DFT results

compound, space group, case, method, remark, result
diamond cubic Si, Fd-3m, "Ga on Si's site next to a vacancy of Si, charge +1, atom: Si with 3 Si at 2.34 to 2.37 Å and 1 Ga at 2.37 Å, 2.4 Å from the defect", PBEsol ΔSCF on r²SCAN geometries, such values missed their lab check; one k-point can split like atoms by about 0.3 eV; the frozen core may make Si's shifts 10 to 20% too large, binding-energy shift of the Si 2p photoemission peak from its position in the defect-free material -0.06 eV
"InGaZnO4 (amorphous, low density, 5.53 g/cm³)", -, "In atom (neighbours O at 2.08, 2.09, 2.23, 2.23 and 2.25 Å; nearest metal Zn at 3.08 Å; 2.18 Å from the defect) at an O vacancy (charge +1; the missing O was bonded to 1 In and 2 Ga; nearest metals Ga at 1.7 Å, In at 2.2 Å, Ga at 2.5 Å, Zn at 3.0 Å and Ga at 3.5 Å)", r²SCAN, not checked against measurements; a learned potential made the glass; it may ionize in a larger cell; this method's Ga and In couplings were 30 to 70% too small in two measured radicals; the isotropic part lacks core polarization; this form is never the stable one in HSE06, isotropic hyperfine constant A_iso of ¹¹⁵In 641 MHz; principal value of A(¹¹⁵In) with the smallest magnitude 615 MHz; intermediate-magnitude principal value of the ¹¹⁵In hyperfine tensor 616 MHz; strongest principal hyperfine coupling to the indium-115 nucleus 691 MHz
4H-SiC, P63mc, "Ir on Si's site, 4H polytype, hexagonal (h) Si site, charge +1, no free-carrier scattering, 1e20 defects/cm³", r²SCAN + T-matrix and Boltzmann transport, this method missed its lab check on dopants that give free carriers, average phonon-defect scattering rate at 2 THz due to the mass difference only 4.0 ns⁻¹; average phonon-defect scattering rate at 3 THz due to the mass difference only 50 ns⁻¹; average phonon-defect scattering rate at 4 THz due to the mass difference only 730 ns⁻¹; average phonon-defect scattering rate at 6 THz due to the mass difference only 140 ns⁻¹; average phonon-defect scattering rate at 8 THz due to the mass difference only 63 ns⁻¹; average phonon-defect scattering rate at 12 THz due to the mass difference only 68 ns⁻¹
reaction RhCp(CO)2(g) + 19/4 H2O2(g) → Rh(s) + 3/4 CpH(g) + 13/4 CO2(g) + 5 H2O(g), -, -, rev-vdW-DF2, "this method missed its lab check, putting depositions too far uphill", "reaction energy (electronic) -15.55 eV; Gibbs reaction energy at 200 °C, all gases at 1 bar each -17.54 eV; Gibbs reaction energy at 300 °C, all gases at 1 bar each -17.93 eV; Gibbs reaction energy at 400 °C, all gases at 1 bar each -18.31 eV"
Si adatom on Si-terminated W5Si3-type W5Si3(110), -, surface reconstruction not considered, RPBE, "the same calculation in r2SCAN missed its lab check on pure metals' adatoms; another, rearranged cut of this plane is lower", "barrier height for migration along the [001] direction 0.48 eV; Q_∥ (E_f + E_m) for diffusion parallel to [001], stoichiometric crystal at 300 °C 1.35 eV; saddle-point energy for migration along [001] relative to the path's lowest metastable state 0.38 eV; barrier height for migration crosswise to [001] 1.01 eV; activation energy for diffusion perpendicular to [001] (formation + migration), stoichiometric crystal at 300 °C 1.88 eV"
gas-phase dissociative electron attachment e⁻ + Ru(EtCp) → Ru⁻ + EtCp, -, -, r²SCAN-D4//ωB97X-D3(BJ), not checked against measurements; an atom's spin-orbit lowering may be too small, thermochemical reaction threshold ΔE(0 K) 2.25 eV
the transition state in the aqueous cleavage of the Si-Si bond of Si(OH)3-SiH3 (a cluster model of silicon) by HCl, -, "3 further explicit waters, etchant at 1 mol/L, its parts already together, direct path with no adduct; at this point: Si-Cl forms, Si-Si breaks and 2 H transfers", ωB97M-V/SMD//B3LYP-D4, -, Wiberg bond order (WBO) of the silicon–silicon bond to the leaving group 0.23; IAO-derived charge of the silicon center 1.71 e; intrinsic atomic orbital (IAO) charge of the departing silicon -0.26 e; bond order (Wiberg) of the nascent Si–Cl bond 0.79
vacuum-separated HfO2 (110) slab containing 8 cation layers and constructed from the monoclinic structure (space group P21/c), -, "per face and per 38 Å² cell: 3 O exchanged, each for 2 F", r²SCAN+rVV10, not checked against measurements, "⟨q_Bader⟩ of cations in cation layer 1 (surface layer = 1, average of both faces) 2.71 e; ⟨q_Bader⟩ of cations in cation layer 2 (surface layer = 1, average of both faces) 2.71 e; ⟨q_Bader⟩ of cations in cation layer 3 (surface layer = 1, average of both faces) 2.65 e; ⟨q_Bader⟩ of cations in cation layer 4 (surface layer = 1, average of both faces) 2.65 e"
wurtzite AlN with Zn on 12.5% of the cation sites and Ge on 12.5% of the cation sites, -, "stress-free, one quasi-random Al36Zn6Ge6N48 cell", LDA, -, open-circuit longitudinal sound velocity along the c axis 9.77 km/s
Cl-modified W(110) (7.1 Cl nm⁻² added to the bare surface), -, "recoil ejection of Cl from the surface, Cl knocked outward at 0° to the surface normal, no atom higher, 3 Cl-W bonds to the substrate, 0.85 nm² supercell at 0 K", r²SCAN+rVV10 on r²SCAN geometries, the same calculation in r2SCAN missed its lab check on differences between elements' cohesive energies, vertical dissociation energy for removing a neutral chlorine atom at fixed geometry 4.22 eV
"single W atom on a freestanding hexagonal-phase SiO2 bilayer, pristine", -, -, rev-vdW-DF2 on r²SCAN+rVV10 geometries, the same calculation in r2SCAN+rVV10 missed its lab check; a lower site may be missing, "adsorption energy at the most stable site, relative to the isolated atom (positive = bound) 1.51 eV"
adlayer of cymene on Ru(10-11), -, "1.59 nm² cell, cymene: p-cymene", optB88-vdW//rev-vdW-DF2, "not checked against measurements; a forced packing, past saturation", average adsorption energy per adsorbate at a coverage of 2.5 nm⁻² (negative if bound) -1.65 eV
P in place of one Al atom 2.2 Å below the Al/Rh-terminated RhAl(110) surface, -, -, r²SCAN+rVV10 on rescaled rev-vdW-DF2 geometries, the same calculation in rev-vdW-DF2 missed its lab check on pure metals, "substitution energy E_sub with PH3 gas minus 3/2 H2 as the P reservoir and solid Al as the Al reservoir 1.50 eV; E_seg (vs. equivalent site 4.3 Å deep, negative when this site is preferred) -0.65 eV"
c-C(CHCH2)CHCH(O)CHCHCH/Mo(111), -, -, rev-vdW-DF2, -, sum of net atomic Bader charges over the adsorbate -2.01 e; work function shift on adsorption at 1 adsorbate per 1.2 nm² -0.45 eV; highest harmonic vibrational frequency of the adsorbate 3043 cm⁻¹
gas-phase dissociative ionization e⁻ + GeCl2(NMe3) → GeCl(NMe3) + Cl⁺ + 2 e⁻, -, -, B2GP-PLYP-D3(BJ)//ωB97X-D3(BJ), not checked against measurements, thermochemical reaction threshold ΔE(0 K) 17.03 eV
CH3CHCH2(ads) → CH2CHCH2(ads) + H(ads) on Ir(211) at an O precoverage of 3.7 nm⁻², -, periodic surface cell of 1.09 square nanometres, r²SCAN+rVV10//rev-vdW-DF2, "the same calculation in rev-vdW-DF2 missed its lab check on clean surfaces' barriers; the barrier may be too high, as the path starts above the reactants' lowest state; any barrier to entering the layer is left out", "transition-state level on the energy profile, with the gas-phase reactant as zero -1.08 eV"
CH3CH2CH adsorbed on Ni-terminated δ-Ni2Si(100) (axes b < a < c), -, -, rev-vdW-DF2, -, "shortest C-Si distance (adsorbate C, surface Si) 1.87 Å; shortest C-Ni distance (adsorbate C, surface Ni) 2.01 Å; max. C-H bond length (adsorbate) 1.11 Å; longest C–C bond in the adsorbed species 1.53 Å"
CaF2-type nickel disilicide, -, nickel antisite on the silicon site, PBEsol, not checked against measurements, relaxation volume -7.5 Å³; slope of the defect formation energy versus biaxial strain in the (001) plane (tensile positive) 43 meV/%; strain derivative of the defect formation energy under uniaxial tension along [100] 13 meV/%
perovskite CaTiO3 with 4 Hf for Ti in 8 formula units, -, "one quasi-random cell, stress-free, space group P1, pseudocubic axes a ≤ b ≤ c, single domain at 0 K and fixed strain", PBEsol, "the same calculation in r2SCAN+rVV10 missed its lab check; the cell is polar, so this may be a frozen ferroelectric's response; r2SCAN+rVV10 overestimates undoped CaTiO3's permittivity", mean static dielectric constant ε_0 46.9; static κ along the a axis 57.5; b-axis static k value 43.7; c-axis static dielectric constant 39.7
"Hf0.5Zr0.5O2 in the tetragonal P42/nmc structure with Sb replacing 12.5% of the cations, charge-balanced by vacancies on 3.12% of the O sites", -, "fully relaxed Hf14Zr14Sb4O62 supercell, one special quasi-random structure", HSE06, "not checked against measurements; the tetragonal cell is distorted, and is tetragonal only on average", one third of the trace of the optical dielectric tensor 4.73
InGaZnO4 (R3m) with Zr on 6.25% of the In sites (7.7×10²⁰ cm⁻³), -, "crystal with Ga and Zn in separate layers, periodic array of neutral dopants, at the undoped r2SCAN lattice, no spin-orbit coupling", TASK on r²SCAN geometries, the same calculation in HSE06 missed its lab check, "optical effective mass along the c axis (undoped host, rigid bands, same electron concentration) 0.414 m0; optical effective mass normal to c of the undoped host at the same electron density in the rigid-band approximation 0.396 m0"
adsorbate-free Al (111) facet, -, "F atom (in F5Mo; bonded to Mo) of the adsorbed product of the step MoF6 → MoF5* + F*, at a coverage of 0.91/nm²", RPBE ΔSCF on r²SCAN+rVV10 geometries, "not checked against measurements; the product may have lower forms; a charge-transfer final state, so the main line may lie higher", "chemical shift of the fluorine 1s binding energy relative to fluorine bonded to molybdenum in MoF6 vapour, corrected by adding the work function of the adsorbate-free surface -5.66 eV"
"hydroxylated α-cristobalite SiO2(101) (single silanols, 4.9 OH/nm²)", -, "reaction O-H* + GeCl4 → O-GeCl3* + HCl (first ligand exchange), computational cell spanning 1.63 nm^2", transition-state theory on HSE06-D3(BJ)//r²SCAN+rVV10 with a CCSD(T) cluster correction, r2SCAN+rVV10 missed its lab check on barriers; a higher saddle may lie on the way, log10 of the first-order rate constant in s⁻¹ for barrier crossing from the adsorbed state at 300 °C 3.7; log10 of the first-order rate constant in s⁻¹ for barrier crossing from the adsorbed state at 400 °C 4.9
vacuum-separated Hf0.5Zr0.5O2 (100) slab containing 6 cation planes and constructed from the non-centrosymmetric orthorhombic structure (space group Pca2_1), -, "polar c axis, layer-by-layer Hf/Zr ordering, 2 adsorbed HCl per face per 26 Å² surface unit cell", HSE06 on r²SCAN+rVV10 geometries, not checked against measurements, "surface energy per unit area (mean of both faces, relative to the crystal and free HCl at 0 K) 0.03 J m-2; ΔE vs. bulk m-phase (P21/c) and free HCl at 0 K 75.3 meV per cation; energy of the parent bulk crystal relative to the bulk monoclinic (P21/c) phase 66.5 meV per cation; [E(slab + n HCl) − E(bare slab) − n E(HCl)]/n -1.126 eV"